Calculated properties

Compound  Symmetry  Case  Theory  Remark  Result
Sr2YScAg2S2Se4  C2/m  -  PBEsol  -  volume 22.8 Å³/atom
NbTi4HfN6  P4mm  neutral Ti-on-Nb antisite defect, 48-atom supercell  HSE06  -  density of states within about 0.4 eV of the Fermi level 0.330 states/eV per atom
MnCaF6(001) surface  Fm-3m  4.0 Å thick layer  PBEsol  -  ionization potential 7.40 eV
Sr5Ge2Sb  Fmmm  neutral Ge vacancy, 32-atom cell  r2SCAN  -  density of states within about 0.4 eV of the Fermi level 0.393 states/eV per atom
Li5CuO4  C2/m  -  PBEsol  -  volume 9.4 Å³/atom
Au4RhSc5  P4/mmm  -  HSE06  -  density of states within about 0.2 eV of the Fermi level 0.498 states/eV per atom
Bi2SSe2  R3m  sheet, 3 layers  rVV10  doubtful  electron affinity 6.17 eV
CdSnZn2Te4  I-4  -  PBEsol  -  volume 33.1 Å³/atom
ordered Ga0.4Al0.6P(100) surface  C2  17.3 Å thick layer  TASK  -  ionization potential 5.37 eV
Sn3InSe4(110) surface  P4/mmm  8.9 Å thick layer  LDA  doubtful: it includes the strain energy of another functional's geometry  surface energy 0.37 J/m2
NbCr  Pm-3m  (110) surface, 4.3 Å film  rVV10  -  magnetic moment 0.69 μB/atom
Zn5Pb3Si4  P-43m  -  rSCAN  -  density of states within about 0.4 eV of the Fermi level 0.330 states/eV per atom
La2IrPd  P4/mmm  -  PET-OMAD-S (machine-learned potential)  -  bulk modulus 86 GPa
Mg4As3  I-43d  neutral Mg vacancy, 56-atom cell, Mg-rich  PET-MAD-S 1.6 (machine-learned potential)  -  formation energy 2.32 eV
FeMn  P-3m1  -  HSE06  -  density of states within about 0.2 eV of the Fermi level 0.784 states/eV per atom; mean Fermi velocity 4.378 10⁵ m/s
ordered Mg0.5Zn1.5SiO4  Imm2  Au on the Mg site, substituted fraction x = 1/4  r2SCAN  -  lattice constant a 5.638 Å; lattice constant b 5.862 Å; lattice constant c 8.388 Å; mean distance from the doped site to its 4 nearest neighbours 2.187 Å; change in volume per atom 1.391 %
Sc4Al2As5Se  P1  -  MACE-MPA-0 (machine-learned potential)  -  shear modulus (Hill average) 42.67 GPa; Young's modulus (Hill average) 106.9 GPa; highest zone-centre vibration of the computed cell 250.5 cm⁻¹; energy of mixing from Sc6As5Se and Al6As5Se in the C2/m structure 81.36 meV/atom; Poisson's ratio (Hill average) 0.253; longitudinal speed of sound in a polycrystal 5.226 km/s
CN  -  slab model of the (010) surface, roughly 11 angstroms thick  PBEsol+SOC  -  work function 4.16 eV
HfSeTe  P-3m1  free-standing 2D crystal, 5-layer-thick film  rev-vdW-DF2  -  cleavage energy 0.36 J/m2
Li2Ta2Se3S  P3m1  -  HSE06  -  computed widest gap near the Fermi level 1.034 eV; computed gap between filled and empty levels 1.034 eV
ScY2Mg(110) surface  P4mm  12.4 Å thick layer  HSE06  -  density of states within about 0.2 eV of the Fermi level 1.124 states/eV per atom
Cd6SSe5(10-10) surface  P31m  19.2 Å thick layer  HSE12s  -  electron affinity 4.34 eV
IrNiKCl6  P312  neutral H interstitial, 27-atom supercell  HLE16  -  net spin moment of the cell 5.001 μB; largest spin moment on one atom 1.375 μB
MgLaPt  P31m  neutral N interstitial, 27-atom cell, from the pure elements  HSE06  doubtful: it includes the strain energy of another functional's geometry  formation energy -0.89 eV